Simulation summary

Crystal	Symmetry	Method	Density ρ [g/cm3]	Mean nearest-neighbour distance [Å]	a [Å]	Unit-cell edge length c [Å]	Average As-site bond length (4 nearest neighbors) [Å]
In2GaAl2As5	I-4m2, tetragonal	r²SCAN	4.841	2.515	4.130	29.28	2.533